Crystal, Case, Functional, Remark, Result
V_Ge near the interface of SiO₂ on strain-relaxed Si₀.₂₅Ge₀.₇₅(001), "4.7 Å deep in Si₀.₂₅Ge₀.₇₅ from interface 2, site coordinated by 3 Ge and 1 Si", HSE06, one site in one model; a broken-symmetry spin state, "net spin polarization N↑ − N↓ in charge state -2 0.00 μ_B; shortest Ge···Ge separation across the vacancy, charge state -2 3.36 Å; peak single-atom spin from Hirshfeld population analysis, on Ge, in the -2 charge state 0.35 μ_B"
the aqueous equilibrium [Au(C2H4O2)(OH)(H2O)2]²⁺ ⇌ [Au(C2H3O2)(OH)(H2O)2]⁺ + H⁺, "ligand, in any protonation state: acetate", DLPNO-CCSD(T)/CBS//B3LYP-D4 plus ωB97M-V/SMD solvation with no outer waters and a literature proton hydration energy, the same calculation in ωB97M-V/SMD missed its lab check; the method's mean absolute error on like measurements is 4.4 log units, acidity constant pK_a at 25 °C -11.4
4H-silicon carbide, "defect pair of sulfur incorporated on the carbon sublattice and an interstitial hydrogen atom, 4H polytype, charge +1, on the C site with 4 Si at 1.89 Å, atom: Si with 1 H at 1.50 Å, 3 C at 1.86 Å and 1 S at 2.34 Å, 1.5 Å from the defect", r2SCAN, -, Si Bader charge q (ground state) 2.73 e; Bader charge difference Δq of Si (defective minus pristine crystal) 0.00 e
amorphous InGaZnO4 (cooled at 3 K/ps), "O atom (bonded to 2 In, 1 Ga and 1 Zn; 3.94 Å from the defect) at an O vacancy with one H 4.4 Å away (charge +1; as H on metal; the missing O was bonded to 2 Ga and 1 Zn; the metals nearest to the vacant site are Ga at 1.8 Å, Ga at 2.0 Å, Zn at 2.7 Å, Zn at 2.9 Å and Zn at 3.2 Å)", LAK on r2SCAN geometries, "such values missed their lab check; a learned potential made the glass; the sign means little, as η is near 1", C_Q (e²qQ/h) of ¹⁷O -2.27 MHz
lone niobium atom on a free-standing one-layer h-BN membrane with a 21.8° pentagon/heptagon tilt grain boundary of the N-N bonded type, -, r2SCAN+rVV10, "this method missed its lab check; the highest hop lies on one face, not in the crossing", saddle-point energy for permeation relative to the free atom -0.10 eV; energy change on moving one Nb atom from the bulk to the transition state for crossing the sheet 6.66 eV; ETS for penetration vs. adatom on the pristine sheet 0.83 eV
N dangling bond (backed by three Ga) near the interface of Si₃N₄ on the polar faces of Al₀.₂₅Ga₀.₇₅N, "0.9 Å into the Al0.25Ga0.75N from interface 2, the N face, (000-1), of Al0.25Ga0.75N against Si3N4, total charge 0, reaction: N-H → bare N + H on a nearby anion", r2SCAN, one path at one site in one model; not checked against measurements, activation energy of the forward reaction 0.42 eV; reverse activation energy 0.31 eV; reaction energy 0.11 eV
cubic yttria, "defect pair of fluorine incorporated on the oxygen sublattice and fluorine incorporated on the oxygen sublattice, charge -1, spin 1/2, about C1 symmetry, nucleus: Y with 6 O at 2.25 to 2.37 Å, 3.65 Å from the atom with the most spin", PBEsol on HSE06 geometries, "hardly checked against measurements for such a metal; the orbital term is left out, and may be large; the isotropic part lacks core polarization", A_iso(⁸⁹Y) -17.6 MHz; anisotropic ⁸⁹Y hyperfine parameter b (A∥ = a + 2b) -2.92 MHz
N on O's site in amorphous In-Ga oxide (In:Ga = 1:5), "at an O site originally bonded to Ga at 1.86 Å, Ga at 1.89 Å, In at 2.08 Å, Fermi level at the conduction band minimum, against ½N2 and ½O2", DD-PBE0, "a learned potential made the glass; not checked against measurements, and a related check on crystals missed; one site in one model", ΔEf (charge -1) 3.08 eV
α-AlF₃(01-12) decorated with a single added AlF₃ unit, "ligand transfer F* + Al(NMe2)3 → NMe2* + AlF(NMe2)2, which hands NMe2 to the added Al atom (originally bonded to 5 F), 1.92 nm² surface cell", HSE06-D3(BJ)//r2SCAN+rVV10, not checked against measurements; the product has a lower form, ΔEr from isolated reactants to desorbed products -0.06 eV
short-circuited ZrB₂(0001)/Al₀.₇₅Y₀.₂₅N(0001)/ZrB₂(0001) capacitor with a wurtzite film and Zr-terminated electrodes, "8 cation planes thick, ordered alloy with zigzag chains of the rarer cation, AlB2-type ZrB2 strained to fit the film, abrupt single-domain model, at the interface that the polarization points toward", r2SCAN+rVV10, not checked against measurements; the electrode is strained by up to 5.6%, areal density of contacts between yttrium in the film and zirconium in the electrode 8.1 per nm²; d_min(Y_film–Zr_electrode) 3.34 Å; average length of interfacial contacts between Y atoms of the film and Zr atoms of the electrode 3.34 Å
H-covered AlN(000-1), "reaction SiH2Cl2(g) + H* → SiH2Cl* + HCl(g) (exchange with a surface group; the molecule's Cl atom bonds to the surface group's H atom, and the rest of the molecule stays on the surface) at a surface N atom, H on three of every four top atoms, 1.00 nm² cell", transition-state theory on RPBE//r2SCAN+rVV10, not checked against measurements; a higher saddle may lie on the way, "common logarithm of the reaction rate in s⁻¹ per open site under 1 Torr of reactant gas at 1100 °C -7.8; common logarithm of the reaction rate in s⁻¹ per open site under 1 Torr of reactant gas at 1350 °C -6.3; common logarithm of the reaction rate in s⁻¹ per open site under 1 Torr of reactant gas at 1600 °C -5.1; base-10 log of the elementary-step rate constant, in s⁻¹, from the adsorbed initial state at 1100 °C 2.9"
amorphous gallium zinc oxide with an atomic Ga:Zn ratio of 1:1, "O atom (bonded to 2 Ga and 2 Zn; to 2 Ga and 1 Zn without the defect; 3.90 Å from the defect) at an O vacancy (charge +2; the missing O was bonded to 2 Ga and 1 Zn; nearest metals Zn at 1.8 Å, Ga at 2.0 Å, Ga at 2.4 Å, Ga at 3.0 Å and Zn at 3.2 Å)", LAK on r2SCAN geometries, such values missed their lab check; a learned potential made the glass, C_Q (e²qQ/h) of ¹⁷O 2.33 MHz
an O vacancy with added H near the interface of amorphous ZrO2 on amorphous Al2O3, 0.1 Å into the amorphous Al2O3 from interface 1, HISS, one site in one model; the defect moves or rebonds away from this site; a lower structure may be missing; the passivant doesn't stay bonded at the defect; includes a wider rearrangement of the stack; not checked against measurements, "binding energy with respect to atomic H (positive = exothermic binding) at EF = EV of amorphous ZrO₂ 5.71 eV; binding energy Eb referenced to an isolated H atom, positive for a bound state, for the Fermi level at the middle of the amorphous ZrO₂ band gap 2.79 eV"
SiO₂ on (110)-oriented Si, O atom (bonded to 1 B at 1.36 Å and 1 Si at 1.62 Å with an angle of 130°; bonded to the added B; 5.2 Å into the amorphous SiO2 from the interface) at a Si dangling bond (backed by three O) with B in place of the Si (charge 0; 4.1 Å into the amorphous SiO2 from the interface) in a stack, HSE06 ΔSCF, atoms' shifts narrowly missed their lab check; one small model of the interface, O 1s core-level shift relative to the same atom in the defect-free structure 0.30 eV
Ni(111) with a terrace Br density of 1.2 per nm², "etch step *NiBr + *Br → NiBr2(g) (the Ni is an adatom, and takes Br from the terrace), 0.83 nm² surface cell", r2SCAN+rVV10, not checked against measurements; a higher saddle may lie on the way, reaction barrier 0.09 eV; reverse barrier from the adsorbed products 0.19 eV
amorphous Ga-Zn oxide (Ga:Zn = 5:1), "O atom (neighbours Ga at 1.87 Å (which has 4 O), Ga at 1.89 Å (4 O), Ga at 2.03 Å (5 O), Zn at 2.49 Å (5 O)), defect-free, quenched sample 8, 1 eV broadening, energy scale calibrated to ZnO's measured peak", LAK with a full core hole on r2SCAN geometries, such values missed their lab check; a learned potential made the glass, "O K-edge XANES onset energy at σ = 0.25 Mb 532.68 eV; centroid energy of the O K-edge absorption spectrum between 528 and 548 eV 538.87 eV; X-ray absorption peak energy Ep (O K edge, 1st of 3 peaks) 534.4 eV; O K-edge absorption peak energy (2nd of 3 peaks) 538.6 eV; energy of the 3rd of 3 peaks in the O K-edge XAS spectrum 546.9 eV"
the reaction Rh(EtCp)(cod)* → Rh(cyclo[CH2CH2CHCHCH2CHCHCH])(EtCp)* + H* on Rh(211) precovered with 1.1 (EtCp) per nm², "1.78 nm² cell, cod: 1,5-cyclooctadiene", harmonic transition-state theory on r2SCAN+rVV10//rev-vdW-DF2, "the same calculation in rev-vdW-DF2 missed its lab check on clean surfaces' barriers; an adsorbate's ring lies on the surface, and has nearly left its metal; the slab's lower magnetic state isn't used; may be too fast, as any rise to the separated fragments isn't counted", log10(kf/s⁻¹) at 200 °C 7.2; log10(kf/s⁻¹) at 300 °C 8.2; log10(kf/s⁻¹) at 400 °C 8.8
aqueous oxidation of the Si-As bond of SiF3-AsH2 (a cluster model of arsenic-doped silicon) by H2O2, "with 3 extra water molecules treated explicitly, 1 mol L⁻¹ etchant, oxidation via a multistep mechanism", ωB97M-V/SMD//B3LYP-D4, this method missed its lab check, "complexation free energy at 25 °C (reactant complex minus separated reactants) 33.2 kJ mol⁻¹; Gibbs free energy of the first transition state (Si-O bond formation and H transfer) relative to the separated reactants at 25 °C 41.3 kJ mol⁻¹; ΔGIM relative to the sum of the isolated reactants (adduct intermediate, T = 25 °C) 35.1 kJ mol⁻¹; ΔG(isolated reactants → TS2) at 25 °C (As-O formation, Si-As and O-O cleavage and H transfer in TS2) 72.9 kJ mol⁻¹; ΔG(separated reactants → product complex) at 25 °C -379.4 kJ mol⁻¹"
the reaction Ir(MeCp)* + O* → Ir(cyclo[C(CH2)CHCHCHCH])* + OH* on Ir(100), -, harmonic transition-state theory on r2SCAN+rVV10//rev-vdW-DF2, "the same calculation in rev-vdW-DF2 missed its lab check on barriers; an adsorbate's ring lies on the surface, and has nearly left its metal", "300 °C reverse rate constant per site at unit coverages, log10(k/s⁻¹) -0.8"
a-In–Ga–Zn–O with cation ratio In:Ga:Zn = 4:1:1, "In atom (with a share of the trapped electrons; neighbours O at 2.17, 2.20, 2.23 and 2.37 Å; nearest metal In at 2.81 Å; 2.63 Å from the defect) at interstitial H (charge -1; as a hydroxyl; nearest metals In at 2.6 Å, In at 2.6 Å, In at 2.7 Å, Ga at 3.1 Å and In at 3.1 Å)", r2SCAN, "a learned potential made the glass; metals trap two of the electrons, and in HSE06 such forms are almost never as stable as charge +1; includes a lasting rearrangement of the glass", increase in s-electron count within the atomic sphere relative to the same atom without the defect 0.12
"Si₃H₈ adsorbed on (111)-oriented, Ni/Si-terminated NiSi after prior adsorption of 1.7 CH₂CHCH₂ per nm²", surface cell area 1.16 nm², r2SCAN+rVV10//rev-vdW-DF2, the same calculation in rev-vdW-DF2 missed its lab check on clean surfaces, "adsorption energy, with more negative values meaning stronger binding -0.61 eV"
unsupported 6-cation-layer (100) slab cleaved from ferroelectric o-Hf₀.₅Zr₀.₅O₂ (Pca21), "spontaneous polarization along c, alternate-plane Hf/Zr ordering, 1×2 surface cell, unterminated, 2 Y_Hf and 1 V_O in a 51 Å² cell, dopants in the central cation layers", r2SCAN+rVV10, not checked against measurements; the doped film is only metastable, "average bond-vector distortion on doping, cation layer 1 counted from the higher-vacuum-level face of the undoped film 0.36 Å; average bond-vector distortion on doping, cation layer 2 counted from the higher-vacuum-level face of the undoped film 0.42 Å; average bond-vector distortion on doping, cation layer 3 counted from the higher-vacuum-level face of the undoped film 0.37 Å; average bond-vector distortion on doping, cation layer 4 counted from the higher-vacuum-level face of the undoped film 0.11 Å; average bond-vector distortion on doping, cation layer 5 counted from the higher-vacuum-level face of the undoped film 0.03 Å; average bond-vector distortion on doping, cation layer 6 counted from the higher-vacuum-level face of the undoped film 0.01 Å"
polar Pca2₁ phase of Hf₀.₅Zr₀.₅O₂ with 6.25 cat.% Ca and compensating vacancies on 3.12% of O sites, "(111)-oriented film at -2% epitaxial strain, biaxial, one Hf₁₅Zr₁₅Ca₂O₆₂ special quasirandom structure, uniform switching through the Pbcm phase, oxygen ions passing through the cation planes", HSE06 on r2SCAN+rVV10 geometries, not checked against measurements, polarization switching barrier 150.8 meV per formula unit
ScCl₃* → ScCl₂* + Cl* on the Sc/Si-terminated ScSi(010) surface (lattice constants c < a < b), -, rev-vdW-DF2, this method missed its lab check, barrier height from the adsorbed reactant to the transition state 0.79 eV; transition-state energy referenced to the vapour-phase reactant -3.20 eV
gaseous La(CF3)2, name: bis(trifluoromethyl)lanthanum, binary-encounter-Bethe (BEB) theory on G0W0 levels//ωB97X-D3(BJ), not checked against measurements, ⟨σ_ion v⟩ for Maxwellian electrons at kT_e = 2 eV 1.5e-15 m³/s; ⟨σ_ion v⟩ for Maxwellian electrons at kT_e = 3 eV 6.2e-15 m³/s; ⟨σ_ion v⟩ for Maxwellian electrons at kT_e = 5 eV 2.5e-14 m³/s; ⟨σ_ion v⟩ for Maxwellian electrons at kT_e = 10 eV 1.1e-13 m³/s
"rearranged amorphous SiO₂ with free OH, then modified by adding 2.8 HCl per nm²", "recoil ejection of H2O from the surface, one trajectory at 0 K in a 1.45 nm² cell, H₂O (no covalent bonds to the surface, O 0.83 Å under the highest atom) recoiling as a whole along the outward normal with 1.018 eV", r2SCAN molecular dynamics, "may be off, as the trajectory didn't conserve energy well; a learned potential made the glass", Δz of H₂O at 16.3 fs 0.52 Å; Δz of H₂O at 32.8 fs 1.02 Å; Δz of H₂O at 49.3 fs 1.50 Å; Δz of H₂O at 68.8 fs 2.04 Å; Δz of H₂O at 88.3 fs 2.53 Å; Δz of H₂O at 109.3 fs 3.02 Å
bare Pt(111), "C atom (in CH3; bonded to 3 H, and to Pt of the surface; one of 2 alike) of reacted InMe3 (split into CH3In (on Pt) and 2 × CH3 (on Pt)), coverage 0.94 per nm²", r2SCAN ΔSCF on r2SCAN+rVV10 geometries, not checked against measurements; other products may be lower, "C 1s CLS (ref.: C bonded to 3 H and In in InMe3 gas, WF of adsorbate-free surface added) -0.54 eV; initial-state part of the C 1s shift (relative to C bonded to 3 H and In in gaseous InMe3, after adding the adsorbate-free surface's work function) 2.01 eV; final-state (screening) part of the C 1s shift (relative to C bonded to 3 H and In in gaseous InMe3, after adding the adsorbate-free surface's work function) -2.55 eV"
"amorphous Si2N2O with 1.7 NH2, 3.4 OH and 3.4 NH per nm²", "etch step (*NH)(*O)SiF2 + HF(g) → (*NH)SiF3 + *OH (HF breaking the Si-O back bond, with a neighbouring group of the surface as the proton's relay; once the site has reacted with 1 HF), at the Si that starts bonded to F at 1.58, F at 1.60, O at 1.62 and N at 1.68 Å, whose 1.62 Å bond breaks, 1.18 nm² cell", rev-vdW-DF2//r2SCAN+rVV10, "not checked against measurements; its edge-sharing tetrahedra may be unusually reactive; one patch of a glass that a learned potential made; one site of one small amorphous model; the surface is metastable, as it has a lower form", relative energy of the product (separated reactants = 0) -0.10 eV
gaseous hfac, name: the neutral radical of the hexafluoroacetylacetonato ligand, binary-encounter-Bethe (BEB) theory on G0W0 levels//ωB97X-D3(BJ), not checked against measurements, total cross section for ionization by electron impact at 100 eV 17.3 Å²; total cross section for ionization by electron impact at 200 eV 15.7 Å²; total cross section for ionization by electron impact at 500 eV 10.3 Å²; total cross section for ionization by electron impact at 1000 eV 6.55 Å²
reaction MoCl₄* + SiCl₃* → MoCl₃* + SiCl₄* on the Si-terminated Mo₅Si₃(110) surface, -, r2SCAN+rVV10//rev-vdW-DF2, this method puts whole depositions too far uphill; a bond is so stretched that an adsorbate may be little more than its pieces, energy of reaction with all species adsorbed separately 0.14 eV
gaseous HfBr3, name: hafnium tribromide, binary-encounter-Bethe (BEB) theory on G0W0 levels//ωB97X-D3(BJ), not checked against measurements, ⟨σ_ion v⟩ for Maxwellian electrons at kT_e = 2 eV 7e-16 m³/s; ⟨σ_ion v⟩ for Maxwellian electrons at kT_e = 3 eV 5.2e-15 m³/s; ⟨σ_ion v⟩ for Maxwellian electrons at kT_e = 5 eV 3.1e-14 m³/s; ⟨σ_ion v⟩ for Maxwellian electrons at kT_e = 10 eV 1.4e-13 m³/s
amorphous In-Zn oxide (In:Zn = 1:1), "O atom (bonded to 1 In and 3 Zn; 2.94 Å from the defect) at interstitial H (charge -1; as H on metal; nearest metals Zn at 1.7 Å, In at 1.9 Å, Zn at 2.9 Å, Zn at 3.3 Å and Zn at 3.4 Å)", LAK on r2SCAN geometries, such values missed their lab check; a learned potential made the glass; usually not the lowest form at this charge; includes a lasting rearrangement of the glass, C_Q (e²qQ/h) of ¹⁷O -2.14 MHz